DFT results

According to r2SCAN+rVV10, cubic Au4MgGd3 (space group No. 229) (remark: the magnetic order is undecided) has a largest site-resolved magnetic moment of 7.15 μ_B, a μ_0M of 1.47 T, a magnitude of the spin polarization at the Fermi level of 1 % and an energy of the lowest non-ferromagnetic order relative to the ferromagnetic state of 0.0 meV per magnetic atom. Experiment gives CrO2 (P42/mnm) a saturation magnetisation of 0.647 T (rutile, 293 K). According to GGA-PBE, rutile CrO2 (space group No. 136) has a largest site-resolved magnetic moment of 1.75 μ_B, a μ_0M of 0.81 T, a magnitude of the spin polarization at the Fermi level of 100 % and an energy of the lowest non-ferromagnetic order relative to the ferromagnetic state of 48 meV per magnetic atom. At the r²SCAN level, Ti10Al9 (space group I4/mmm) shows a largest site-resolved magnetic moment of 0.68 μ_B, a μ_0M of 0.00 T, a magnitude of the spin polarization at the Fermi level of 0.0 % and an energy of the lowest non-ferromagnetic order relative to the ferromagnetic state of -38 meV per magnetic atom. According to r²SCAN, tetragonal Ga2Ce3B12 (space group No. 141) (remark: the magnetic order is undecided) has a largest site-resolved magnetic moment of 0.99 μ_B, a μ_0M of 0.12 T and a magnitude of the spin polarization at the Fermi level of 20 %. At the r²SCAN level, Mn4GeAs (space group P4mm) shows a largest site-resolved magnetic moment of 3.90 μ_B, a μ_0M of 0.00 T, a magnitude of the spin polarization at the Fermi level of 0.0 % and an energy of the lowest non-ferromagnetic order relative to the ferromagnetic state of -75 meV per magnetic atom. In experiments on Co17Th2 (R-3m), the saturation moment per atom is 1.27 μB (Th2Zn17 type, 0 K). At the r²SCAN level, Th2Zn17-type Co17Th2 shows a largest site-resolved magnetic moment of 1.91 μ_B, a μ_0M of 1.27 T, a magnitude of the spin polarization at the Fermi level of 69 % and an energy of the lowest non-ferromagnetic order relative to the ferromagnetic state of 96 meV per magnetic atom. According to r²SCAN, cubic NiPa (space group No. 227) has a largest site-resolved magnetic moment of 0.71 μ_B, a μ_0M of 0.33 T, a magnitude of the spin polarization at the Fermi level of 82 % and an energy of the lowest non-ferromagnetic order relative to the ferromagnetic state of 30 meV per magnetic atom. According to r2SCAN+U, Mg5Ni2O8 (space group Immm) has a largest site-resolved magnetic moment of 1.70 μ_B, a μ_0M of 0.00 T and an energy of the lowest non-ferromagnetic order relative to the ferromagnetic state of -4 meV per magnetic atom.